Computed values

crystal, space group, case, method, remark, result
clean (0001) facet of Ru, -, "reaction Hf(OtBu)4 → C16H35HfO4* + H* (by C-H scission; Hf(OtBu)4 = tetrakis(tert-butoxo)hafnium) at a full inhibitor layer of acetic acid (bound by AcOH → C2H3O2* + ½ H2; 7.6 per nm²), 1.57 nm² cell, gas at 10 Pa", transition-state theory on r2SCAN+rVV10, "not checked against measurements; from a constrained structure, not a true saddle; the inhibitors move aside, over an unknown barrier; with estimated vibrations", Arrhenius activation energy of the reaction from the adsorbed state (250 °C) 4.33 eV; log10 of the prefactor of the reaction from the adsorbed state in s⁻¹ (250 °C) 11.4; log10 of the rate constant of the reaction from the adsorbed state in s⁻¹ (250 °C) -30.4; log10 of the reaction probability per collision (250 °C) -45.1
TaAs, I41md, "free-standing 0.45 nm thick (112) film, 4 atomic layers, unlike faces with the top one Ta-terminated, 300 K, current along [1-10]", PBEsol on rescaled r2SCAN geometries, "not checked against measurements; gapped, so only thermal carriers conduct and the value is very unsure", ballistic conductance per width 0.186 G₀/nm; ballistic conductance per cross-sectional area 0.0322 ×10¹⁵ S/m²; ratio to the bulk's ballistic conductance per area 0.736; ratio to the bulk's conductivity (at the same constant relaxation time) 0.313